Formula; Symmetry; Case; Functional; Calculated band gap [eV]
Ge2 Np1 Pd2 (100); I4/mmm; 8.2-Å-thick slab; PBEsol+SOC; 0.0
Au4 Nb1 (110); I4/m; 9.0-Å-thick slab; HSE06; 0.0
HfZrTiTeSe5; Cm; -; optPBE-vdW; 0.0
Bi1 Cs1 Ga1 H1 (11-20); P3m1; 11.3-Å-thick slab; LDA; 1.1
O6 Sr1 W2 (010); C2/m; 13.2-Å-thick slab; LDA; 1.4
CsAsH2; Cm; (010) surface, 11.9 Å film; HSE06; 2.5
ordered Mo0.5W0.5O3; P-1; -; HSE06; 2.7
Ag1 La1 Se3 Sr1 (100); P21/m; 15.3-Å-thick slab; LDA; 1.1
Ag3 Cu2 Sc1; Imm2; -; HSE06; 0.0
Ga3 K2 Na1 Te6; C2/m; -; WC; 0.0
Au1 In1 Nb1; P63/mmc; -; GGA-PBEsol; 0.0
Ca1 Sc1 Se2 (100); P4/nmm; 4.0-Å-thick slab; HSE06; 0.0